Calculations on indium diffusion by exchange with a vacancy in Al2Pt (Fm-3m) (substitutional on the Al site, paired with V_Al) with RPBE on r2SCAN geometries (remark: not checked against measurements) yield an E_b(solute–vacancy), with E_b > 0 for attraction of 0.20 eV.
Calculations on lanthanum diffusion by exchange with a vacancy in IrO2 (P42/mnm) (substitutional on the Ir site, paired with V_Ir) with RPBE on r2SCAN geometries (remark: not checked against measurements; a structure wasn't relaxed in its final electronic state; the host rearranges differently round the pair and the lone vacancy) yield an E_b(solute–vacancy), with E_b > 0 for attraction of 0.89 eV.
With PBEsol on r2SCAN geometries, we obtain for hafnium diffusion by exchange with a vacancy in TiC (Fm-3m) (substitutional on the Ti site, paired with V_Ti) (remark: not checked against measurements) an E_b(solute–vacancy), with E_b > 0 for attraction of 0.11 eV.
Calculations on sodium diffusion by exchange with a vacancy in AlSc (Pm-3m) (substitutional on the Sc site, paired with V_Sc) with RPBE on r2SCAN geometries (remark: not checked against measurements) yield an E_b(solute–vacancy), with E_b > 0 for attraction of 0.03 eV.
Calculations on platinum diffusion by exchange with a vacancy in MoP (P-6m2) (substitutional on the Mo site, paired with V_Mo) with PBEsol on r2SCAN geometries (remark: not checked against measurements; a structure wasn't relaxed in its final electronic state) yield an E_b(solute–vacancy), with E_b > 0 for attraction of 0.24 eV.
Calculations on gallium diffusion by exchange with a vacancy in Ta2C (P-3m1) (substitutional on the Ta site, paired with V_Ta) with RPBE on r2SCAN geometries (remark: not checked against measurements) yield an E_b(solute–vacancy), with E_b > 0 for attraction of 0.75 eV.
With DFT-r2SCAN, we obtain for sodium diffusion by exchange with a vacancy in Nb2N (P-31m) (substitutional on the Nb site, paired with V_Nb) (remark: not checked against measurements) an E_b(solute–vacancy), with E_b > 0 for attraction of 0.39 eV.
Calculations on indium diffusion by exchange with a vacancy in AlMo3 (Pm-3n) (substitutional on the Mo site, paired with V_Mo) with DFT-r2SCAN (remark: not checked against measurements) yield an E_b(solute–vacancy), with E_b > 0 for attraction of 1.62 eV.